Computed values

MoN (Pnma), Zn on Mo's site by PBEsol on r²SCAN geometries (remark: not checked against measurements; the perfect host can distort, which makes this less sure) → dissolution energy of Zn with elemental bulk Zn and Mo as reference states 1.54 eV
Mo₃Si (No. 223), substitutional Pd impurity at the Si site (Pd_{Si}) by optB86b-vdW on r²SCAN geometries (remark: not checked against measurements) → dissolution energy of Pd with elemental bulk Pd and Si as reference states 1.35 eV
OsAl (No. 221), substitutional Sb impurity at the Al site (Sb_{Al}), rich limits set by the pure elements or spontaneous vacancies, ignoring other compounds by RPBE on r²SCAN geometries (remark: not checked against measurements) → Sb impurity formation energy in the Os-rich limit, referenced to bulk Sb 1.18 eV, Sb impurity formation energy in the Al-rich limit, referenced to bulk Sb 1.90 eV
ZrN (No. 225), Br at an interstitial site (Brᵢ), most stable site, Br takes a site of N and pushes that atom out, Br next to 4 N and 6 Zr, host N displaced off the lattice sites, Br taken from HBr with release of H2 by PBEsol on rescaled r²SCAN geometries (remark: not checked against measurements; the small cell strains the interstitial, raising its energy) → heat of solution without zero-point correction 9.43 eV, ZPE-corrected solution energy (ZPE from r2SCAN) 9.45 eV